Simulation summary

compound & case & method & remark & result \\
\hline
hydroxylated monoclinic HfO2(-111), with 2.3 terminal OH, 2.3 bridging OH and 2.3 H2O per nm² & surface Hf atom (bonded to 6 O, and to Cl of the adsorbate; 2.0 Å below the adsorbate-free surface's top heavy atom) beside intact adsorbed SiMe3Cl, coverage 0.76 per nm² & r2SCAN ΔSCF on r2SCAN+rVV10 geometries & its lab check passed, but had no case like this; its calibration, in a metal, may not carry over; less sure for a transition metal in a compound & Hf 4f7/2 BE (vs. E_vac of the adsorbate-free surface, one-point calibration to experiment) 21.17 eV \\
adsorbate-free Al(111) & C atom (in CO; bonded to O, and to 3 Al of the surface) of the adsorbed product of the step Co(C5H5)(CO)* → Co(C5H5)* + CO* (earlier: CoCp(CO)2 dissociates at its bond to CO), coverage 0.91 per nm² & r2SCAN on r2SCAN+rVV10 geometries & the product may have lower forms & Q_Bader of C (ground state) -0.38 e; Bader charge of C with the core hole (hole charge included) -0.88 e; ΔN_Bader of the adsorbate (core-hole state minus ground state, overestimates charge transfer) 1.00 \\
Sc(N(CH3)2)3 + SiH4 → Sc(N(CH3)2)2(SiH3) + HN(CH3)2 (silylation, gas phase) & - & transition-state theory with Eckart tunneling on PBE0-D3(BJ)//ωB97X-D3(BJ) & not checked against measurements & base-10 logarithm of the limiting high-pressure rate constant k_∞ in cm³ molecule⁻¹ s⁻¹ at 100 °C -18.3; base-10 logarithm of the limiting high-pressure rate constant k_∞ in cm³ molecule⁻¹ s⁻¹ at 200 °C -16.1; base-10 logarithm of the limiting high-pressure rate constant k_∞ in cm³ molecule⁻¹ s⁻¹ at 300 °C -15.2; base-10 logarithm of the limiting high-pressure rate constant k_∞ in cm³ molecule⁻¹ s⁻¹ at 400 °C -14.6 \\
amorphous oxide with a metal composition of In:Ga:Zn = 3:1:1 & O atom (of a hydroxyl; neighbours In at 2.10 Å (which has 6 O), In at 2.11 Å (5 O), In at 2.25 Å (6 O); H at 0.991 Å; 0.99 Å from the defect) at interstitial H (charge +1; as a hydroxyl; nearest metals In at 2.3 Å, In at 2.6 Å, In at 2.7 Å, In at 2.9 Å and In at 3.3 Å) & LAK ΔSCF on r2SCAN geometries & a learned potential made the glass; includes a lasting rearrangement of the glass; without the cell's charged background, about 0.2 eV higher per unit of positive charge & core-electron binding energy shift ΔCEBE of O 1s from the O mean in the defect-free film 1.42 eV \\